DFT results

SrLaYScO5Cl (No. 54) / r2SCAN+rVV10 / volume per atom 15.6 Å³/atom
Na2GaAlTe4 (I-42m) / r2SCAN+rVV10 / volume per atom 28.6 Å³/atom
CuMgHgAlTe4 (No. 82) / r2SCAN / volume per atom 30.8 Å³/atom
strontium manganese copper nitride Sr2MnCu2N (No. 65) / r2SCAN / volume per atom 19.9 Å³/atom
KTaB2O6 (No. 31) / r2SCAN / volume per atom 13.5 Å³/atom
cesium scandium protactinium sulfide CsSc2PaS4 (No. 166) / r2SCAN / volume per atom 22.2 Å³/atom
intermetallic Y2Cu15 (No. 166) / r2SCAN / volume per atom 13.6 Å³/atom
K6AgPt2(HSO3)(SO3)3Cl4 (No. 1) / r2SCAN / volume per atom 18.6 Å³/atom